DFT results

Crystal	Symmetry	Case	Method	Remark	Formation energy E_f [eV]
SnGeSe2	P3m1	neutral Ge vacancy (site 2 of 3), 36-atom cell, from the pure elements	r2SCAN	doubtful	0.15
Zr4RhGa	I422	neutral O interstitial, 24-atom cell, from the pure elements	SevenNet-0 (machine-learned potential)	-	-2.83
Ga7AlN6P2	Cm	neutral nitrogen monovacancy (site 2 of 6), 32-atom cell, μ_i = μ_i(pure element)	PBEsol	-	3.88
Ca2IrO4	Cmmm	neutral interstitial calcium, 28-atom cell, μ_i = μ_i(pure element)	HSE06	doubtful: it includes the strain energy of another functional's geometry	-4.30
Y2Ir4GeSi3	P-4m2	neutral Ge-on-Ir antisite (site 2 of 3), 30-atom cell, from the pure elements	HSE06	doubtful: it includes the strain energy of another functional's geometry	2.75
WMo3S4Te4	Pmm2	neutral sulfur monovacancy (next to 3 Mo), 24-atom cell, μ_i = μ_i(pure element)	LDA	doubtful: it includes the strain energy of another functional's geometry	3.51
CdZn3Se4	Pmm2	neutral zinc monovacancy (site 1 of 2), 32-atom cell, μ_i = μ_i(pure element)	r2SCAN	-	3.72
AgCu5	P4/mmm	neutral copper monovacancy (site 1 of 3), 54-atom supercell, Ag-rich conditions	r2SCAN	-	1.20
Ni2In2Bi	P3m1	neutral interstitial nickel, 30-atom cell, μ_i = μ_i(pure element)	AM05	doubtful: it includes the strain energy of another functional's geometry	0.49
SrMgRh4	F-43m	neutral rhodium monovacancy, 24-atom cell, μ_i = μ_i(pure element)	HSE06	doubtful: it includes the strain energy of another functional's geometry	0.99
YRhNiB2C	I-4m2	neutral interstitial carbon, 30-atom cell, μ_i = μ_i(pure element)	r2SCAN	-	2.47
Sr2Pd4Ga3Al	P-4m2	neutral Sr vacancy, 40-atom cell, from the pure elements	r2SCAN+SOC	doubtful	3.21
V2S	P4/nmm	neutral antisite sulfur on the vanadium sublattice (14-fold site), 24-atom supercell, V-rich conditions	r2SCAN+D3(BJ)	-	2.90
Ag7Sn	Fm-3m	neutral antisite silver on the tin sublattice, 32-atom supercell, Ag-rich conditions	r2SCAN+SOC	doubtful: it includes the strain energy of another functional's geometry	0.04
Sc4PtAu3	Pmmm	neutral antisite gold on the scandium sublattice (next to 6 Au, 2 Pt and 6 Sc), 32-atom cell, μ_i = μ_i(pure element)	HSE06	doubtful: it includes the strain energy of another functional's geometry	0.41
chalcopyrite GaAlAs2	I-42d	neutral Ga-on-Al antisite, 40-atom cell, from the pure elements	PET-OMat-S+D3(BJ) (machine-learned potential)	-	0.24
ZrCu7Al5	C2	neutral copper monovacancy (site 1 of 3), 26-atom cell, μ_i = μ_i(pure element)	LAK	doubtful: it includes the strain energy of another functional's geometry	1.48
Au8Cu4Bi	C2/m	neutral gold monovacancy (site 1 of 4), 26-atom cell, μ_i = μ_i(pure element)	r2SCAN+SOC	doubtful: it includes the strain energy of another functional's geometry	0.43
V2Mo7	P-3m1	neutral vanadium monovacancy, 36-atom supercell, Mo-rich conditions	HSE06	doubtful: it includes the strain energy of another functional's geometry	4.12
Ti8Sn	I4/mmm	neutral antisite tin on the titanium sublattice (next to 2 Sn and 10 Ti), 27-atom supercell, Sn-rich conditions	PBEsol	-	-0.71
In3Te	R-3m	neutral carbon interstitial, 28-atom cell, μ_i = μ_i(pure element)	LDA	doubtful: it includes the strain energy of another functional's geometry	2.92
CaRh3Ga2	P6/mmm	neutral hydrogen interstitial, 36-atom cell, μ_i = μ_i(pure element)	LDA	doubtful: it includes the strain energy of another functional's geometry	-1.04
Ru5Si3	P63/mcm	neutral Ru-on-Si antisite, 32-atom cell, Si-rich	HSE06	doubtful: it includes the strain energy of another functional's geometry	4.84
Rh3Co	P63/mmc	neutral antisite rhodium on the cobalt sublattice, 24-atom supercell, Co-rich conditions	HSE06	doubtful: it includes the strain energy of another functional's geometry	-0.11